| compound | case | theory | remark | result |
|---|---|---|---|---|
| 2×1-reconstructed clean Ge(001) | reaction H2Se(g) → SeH* + H* (dissociative adsorption) at the two atoms of one dimer (bare Ge and bare Ge), 2.56 nm² cell | HSE06-D3(BJ)//r2SCAN+rVV10 | r2SCAN+rVV10 missed its lab check on barriers | forward reaction barrier from the adsorbed state 0.26 eV; TS energy vs. separated reactants -0.69 eV; reverse barrier 1.29 eV |
| (101) surface of α-cristobalite SiO2 with 4.9 Q³ silanols per nm² | reaction O-AlMe(OiPr)* + N2O → O-Al(OMe)(OiPr)* + N2 (oxidant's insertion; following O-H* + AlMe2(OiPr) → O-AlMe(OiPr)* + CH4; the grafted Al is bonded to one O and one OH of the surface), 1.63 nm² cell | rev-vdW-DF2//r2SCAN+rVV10 | not checked against measurements | barrier height ΔE‡ referenced to the adsorbed reactant state 1.64 eV; energy of the transition state with respect to the infinitely separated reactants 1.39 eV; ΔE‡_rev (adsorbed products → TS) 4.45 eV; overall energy barrier including desorption (largest rise from any state to a subsequent one) 1.64 eV |